DFT results

Formula; Case; Theory; Remark; Quadrupole coupling C_Q of ¹⁷O [MHz]
amorphous InGaZnO4 (cooled at 3 K/ps); "O atom (bonded to 2 In and 1 Zn; 3.03 Å from the defect) at an O vacancy holding one H (charge +1; as H on metal; the missing O was bonded to 2 In and 1 Ga; nearest metals Ga at 1.8 Å, In at 2.0 Å, In at 2.4 Å, Zn at 3.2 Å and Zn at 3.3 Å)"; HSE06 on r²SCAN geometries; "such values missed their lab check; a learned potential made the glass"; 6.09